Simulation summary

## Ta6C5Si, (100) film, about 10 Å thick ({110} on the underlying cubic axes)
DFT-PBE results
density of electronic states g(E) within roughly 0.2 eV on either side of the Fermi level: 0.375 states/eV per atom

## trigonal SnGe2SeTe2(11-20) (space group P3m1), 8.4 Å thick film
DFT-PBEsol results
surface energy γ: 0.34 J m-2

## monoclinic ZnCd4HgS6 (space group Pm)
MACE-MPA-0+D3(BJ) (machine-learned potential) results
average volume per atom: 24.3 A^3/atom

## trigonal PbSnSSe(11-20) (space group P3m1), 8.2 Å thick film
DFT-PBE results
ionisation energy: 4.51 eV

## monoclinic In2ScAlN4 (space group Cm)
DFT-PBE results
average distance between In and its 4 nearest neighbours: 2.161 Å

## In4N3As (space group Cm)
PET-OMAD-S (machine-learned potential) results
average volume per atom: 18.3 A^3/atom

## rock-salt ScN, Ba replacing Sc, site fraction 1/16
DFT-PBE results
substitutional energy: 8.31 eV

## MoGe2, (001) film, about 8 Å thick, with As for the outermost Ge
LDA+SOC results
remark: doubtful
density of electronic states g(E) within roughly 0.2 eV on either side of the Fermi level: 0.704 states/eV per atom

## Si4GeSn3 (space group P2)
DFT-r2SCAN results
unit-cell edge length a: 5.867 Å
unit-cell edge length b: 5.922 Å
lattice constant c: 5.878 Å

## WSeTe, In replacing W in a sheet, site fraction 1/12
vdW-DF-cx results
largest atomic spin magnetic moment: 0.109 Bohr magnetons

## monoclinic NaLi3C2O6 (space group C2/m)
DFT-PBE results
remark: doubtful: it includes the strain energy of another functional's geometry
E_form: -1.76 eV atom⁻¹

## orthorhombic As, sheet, 4-layer
PBE+D3(BJ) results
cleavage energy E_cl: 0.68 J m-2

## rhombohedral ordered In0.5Ga0.5S (space group R3m)
HSE06@PBE results
computed widest gap in the density of states around E_F: 1.719 eV
computed HOMO-LUMO energy gap ΔE_HL: 1.719 eV

## trigonal NbWMo2Se8 (space group P3m1), Al replacing Mo (site 2 of 2), 25% Al doping
DFT (LDA) results
density of electronic states g(E) within roughly 0.4 eV on either side of the Fermi level: 0.286 states/eV per atom

## orthorhombic ordered TaAs0.5P0.5(100) (space group Imm2), 6.7 Å thick film
DFT-PBEsol results
electron work function: 4.82 eV

## CsCl-type RuSi (space group Pm-3m), neutral interstitial H atom, Si-rich environment, 32 atoms per supercell
MACE-MPA-0 (machine-learned potential) results
ΔE_f: 1.36 eV